[DFT (PBEsol)] In2GaAl2Sb5 (#119): c33 = 71.61 GPa, c44 = 32.59 GPa, νH = 0.276, empirical-model Hv = 3.861 GPa, speed of sound (longitudinal, polycrystalline) = 4.013 km/s, transverse elastic wave velocity in the polycrystal = 2.232 km/s
[DFT (PBEsol)] NaRuF6 (#148) (remark: doubtful: it relaxed to a cell whose proportions differ from the given one's by over 8%): c33 = 15.04 GPa, c44 = 9.32 GPa, maximum local spin moment = 1.722 μ_B, νH = 0.044, speed of sound (longitudinal, polycrystalline) = 2.019 km/s, transverse elastic wave velocity in the polycrystal = 1.394 km/s
[rVV10] HgP2 (P-3m1): c33 = 33.43 GPa, c44 = 2.26 GPa, νH = 0.308
[DFT (r2SCAN)] Ba2Sc2P2C (#139): c33 = 53.40 GPa, c44 = 17.58 GPa, νH = 0.202, speed of sound (longitudinal, polycrystalline) = 4.652 km/s, transverse elastic wave velocity in the polycrystal = 2.841 km/s, ΘD (elastic) = 323.7 K
[DFT (PBEsol)] YTiPt4Al2 (#187): c33 = 234.3 GPa, c44 = 31.96 GPa, νH = 0.372, speed of sound (longitudinal, polycrystalline) = 4.341 km/s, transverse elastic wave velocity in the polycrystal = 1.961 km/s, ΘD (elastic) = 256.1 K
[DFT (PBEsol)] LuTiAl6 (#187): c33 = 156.1 GPa, c44 = 67.65 GPa, νH = 0.244, speed of sound (longitudinal, polycrystalline) = 6.027 km/s, transverse elastic wave velocity in the polycrystal = 3.507 km/s, ΘD (elastic) = 453.1 K
[vdW-DF-C09] Na2CaGeCl6 (#146): c33 = 38.88 GPa, c44 = 10.05 GPa, νH = 0.386, speed of sound (longitudinal, polycrystalline) = 4.304 km/s, transverse elastic wave velocity in the polycrystal = 1.852 km/s, ΘD (elastic) = 213.3 K
[DFT (r2SCAN)] Zr2N2O (I4/mmm): c33 = 275.8 GPa, c44 = 18.21 GPa, νH = 0.382, speed of sound (longitudinal, polycrystalline) = 7.073 km/s, transverse elastic wave velocity in the polycrystal = 3.089 km/s, ΘD (elastic) = 397.6 K
[DFT (PBEsol)] BaAgGa3 (#107): c33 = 85.88 GPa, c44 = 36.65 GPa, isotropically averaged Drude plasma energy = 5.430 eV, in-plane Drude plasma frequency = 5.854 eV, bulk resistivity × MFP, directional mean = 13.07 10⁻¹⁶ Ω m², resistivity–mean free path product in the basal plane = 11.02 10⁻¹⁶ Ω m²
[GFN1-xTB (tight binding)] PbGe7 (P-4m2): c33 = 92.73 GPa, c44 = 30.29 GPa, νH = 0.320, speed of sound (longitudinal, polycrystalline) = 4.184 km/s, transverse elastic wave velocity in the polycrystal = 2.151 km/s, ΘD (elastic) = 241.6 K
[hybrid DFT (HSE06)] V2CPb (P63/mmc): c33 = 221.9 GPa, c44 = 61.07 GPa, νH = 0.310, speed of sound (longitudinal, polycrystalline) = 4.738 km/s, transverse elastic wave velocity in the polycrystal = 2.486 km/s, ΘD (elastic) = 342.4 K
[DFT (PBEsol)] TlFeB2O6 (R-3) (remark: not the ground state): c33 = 171.0 GPa, c44 = 53.58 GPa, maximum local spin moment = 3.945 μ_B, νH = 0.321, speed of sound (longitudinal, polycrystalline) = 6.225 km/s, transverse elastic wave velocity in the polycrystal = 3.195 km/s
[DFT (PBEsol)] AgLa2Y (P4/mmm): c33 = 56.97 GPa, c44 = 27.67 GPa, νH = 0.315, speed of sound (longitudinal, polycrystalline) = 3.064 km/s, transverse elastic wave velocity in the polycrystal = 1.594 km/s, ΘD (elastic) = 173.3 K
[PBE0-1/3] CsYCdI6 (#149): c33 = 9.34 GPa, c44 = 3.45 GPa, νH = 0.331, speed of sound (longitudinal, polycrystalline) = 1.902 km/s, transverse elastic wave velocity in the polycrystal = 0.955 km/s, ΘD (elastic) = 86.06 K
[DFT (PBEsol)] K2ZrF6 (potassium zirconium fluoride) (#162): c33 = 40.34 GPa, c44 = 19.88 GPa, νH = 0.311, speed of sound (longitudinal, polycrystalline) = 4.141 km/s, transverse elastic wave velocity in the polycrystal = 2.169 km/s, ΘD (elastic) = 274.9 K
[DFT (PBEsol)] KMgSb (P4/nmm): c33 = 37.00 GPa, c44 = 11.42 GPa, νH = 0.241, speed of sound (longitudinal, polycrystalline) = 3.695 km/s, transverse elastic wave velocity in the polycrystal = 2.158 km/s, ΘD (elastic) = 226.0 K